Computed values

| crystal | space group | functional | result |
|---|---|---|---|
| AlCo2U2 | P4/mbm, no. 127 | r²SCAN | U 6d contribution to N(E_F) in states per eV per U atom 0.36; U 5f contribution to N(E_F) in states per eV per U atom 1.14; Co 3d contribution to N(E_F) in states per eV per Co atom 0.31; Al 3p contribution to N(E_F) in states per eV per Al atom 0.24 |
| C6H8N2S4 | P2_1/c, no. 14 | r²SCAN+rVV10 | average Bader volume of C 8.7 Å3; average Bader volume of H 5.9 Å3; average Bader volume of N 14.5 Å3; average Bader volume of S 25.1 Å3 |
| RhRuScY | P4mm, no. 99 | r²SCAN | free-carrier plasma frequency 5.51 eV; rms band velocity at the Fermi level 6.67 ×10⁵ m/s; product of resistivity and mean free path 11.6 ×10⁻¹⁶ Ω m²; smallest intraband plasma frequency 5.41 eV; plasma frequency along the direction where it is highest 5.71 eV; product of resistivity and electron mean free path along the most favourable axis 11.1 ×10⁻¹⁶ Ω m² |
| Na5GeAs3 | P2_1/c, no. 14 | r²SCAN | mean atoms-in-molecules (AIM) charge on Na 0.81 e; mean atoms-in-molecules (AIM) charge on Ge 0.39 e; mean atoms-in-molecules (AIM) charge on As -1.48 e |
| Fe3Ta7B8 | P6/mmm, no. 191 | r²SCAN | average Bader volume of Ta 12.1 Å3; average Bader volume of Fe 11.4 Å3; average Bader volume of B 9.6 Å3 |
| ZnFe2Ti | P4/mmm, no. 123 | r²SCAN | ⟨ε_2^inter⟩ (800–2500 nm) 37 |
| La2GeSe | Pmmn | r²SCAN+rVV10 | real part ε_1 of the complex permittivity for 633 nm light 4.7; imaginary dielectric function ε_2(633 nm) 9.0 |
| PdFeKF6 | P312, no. 149 | r²SCAN+U shifted to the HSE06 gap | optical absorption edge at 1 μm⁻¹ (direct transitions only) 4.15 eV; calculated absorption onset relative to the band gap 0.01 eV; optical absorption edge at 10 μm⁻¹ (direct transitions only) 4.23 eV; direct absorption coefficient at 589 nm 0.00 per μm; ideal solar cell efficiency for a 0.5 μm thick absorber with direct absorption only 0.0 % |